Computed values

At the one-shot HSE06 on r²SCAN+rVV10 orbitals and geometries level, a substrate-free HfO2 film with a thickness of 6 cation layers, cut parallel to the (010) plane of the polar Pca21 crystal (polar c direction, ε_∥ = -1.5% (biaxial), both faces bare) (remark: not checked against measurements; the k-mesh can miss a band edge) shows an ionisation energy (mean of both faces) of 8.34 eV, an electron affinity (mean of both faces) of 3.01 eV and a computed band gap (counting any surface states) of 5.33 eV.